Simulation summary

sodium yttrium fluoride (space group R-3m), +1% uniaxial strain parallel to [0001]; HSE06 hybrid DFT; theoretical energy band gap 8.8 eV
NaLaZr2O6 (space group P4/mmm), at 8 gigapascals; DFT (PBE); mean atomic volume 14 Å3/atom